{"compound": "TiSe3", "space_group": "Cmcm", "system": "temperature: 600", "method": "a constant relaxation time in r2SCAN with spin-orbit coupling", "Seebeck coefficient without doping at 600 K [μV/K]": -116}
{"compound": "CsPbBi", "space_group": "Imm2", "method": "a constant relaxation time in r2SCAN with spin-orbit coupling", "Seebeck coefficient without doping at 600 K [μV/K]": -117, "Seebeck coefficient with 10²⁰ electrons per cm³ at 600 K from the bands alone [μV/K]": -213, "Seebeck coefficient with 10²⁰ holes per cm³ at 600 K from the bands alone [μV/K]": 249}
{"compound": "Y2GeI2", "space_group": "R-3m", "system": "temperature: 600", "method": "a constant relaxation time in r2SCAN with spin-orbit coupling", "Seebeck coefficient without doping at 600 K [μV/K]": -191}
{"compound": "Hg2O", "space_group": "P21/m", "system": "temperature: 600", "method": "a constant relaxation time in r2SCAN with spin-orbit coupling", "Seebeck coefficient without doping at 600 K [μV/K]": -47}
{"compound": "PbTe", "space_group": "P63/mmc", "system": "temperature: 600, bands: hse06", "method": "Boltzmann transport at a constant relaxation time (r2SCAN's bands fitted to HSE06's, with spin-orbit coupling)", "Seebeck coefficient without doping at 600 K [μV/K]": -95}